Simulation summary

r2SCAN gives AgAu₇Zn₂ intermetallic (I4/mmm) an interband ε2 (0.5 eV) of 101, an interband ε2 (0.75 eV) of 60, an interband ε2 (1 eV) of 33, an interband ε2 (1.25 eV) of 21, an interband ε2 (1.5 eV) of 17 and an interband ε2 (2 eV) of 6.9.